At the r2SCAN level, tetragonal tungsten(VI) oxide in P4/ncc (remark: doubtful) shows an electron effective mass of 0.30 m_e. In experiments on WO3 (P21/c), the electron mass is 0.9 m_e (298 K, approximate value).

At the r2SCAN level, B1 cesium iodide ((001) biaxial strain, ε = -1.5%) shows a reciprocal of the direction-averaged inverse hole effective mass of 1.272 m_e, a strain energy of 2.535 meV/atom and a ⟨σ∥⟩ (tension positive) of -0.442 GPa.

According to PET-MAD-S 1.6 (machine-learned potential), RbK5Cl6 in C2/m ((100) biaxial strain, ε = +0.75%) has a strain energy of 0.291 meV/atom and a ⟨σ∥⟩ (tension positive) of 0.203 GPa.

At the r2SCAN level, HfZrTi2Ge4Si4 in C222 (uniaxial [010] strain of +0.75%) shows a first-shell Ti bond distance (max.) of 2.962 angstrom and a mean lateral strain ε_lat of -0.133 %.